Q: What does HSE give for Cs₂ZnCl₂F₃ in Cmmm (remark: doubtful: the cell and its end members may not have kept one structure)?
A: The enthalpy of mixing ΔH_mix from the P4/mmm end members Cs₂ZnF₅ and Cs₂ZnCl₅ is -79.86 meV/atom.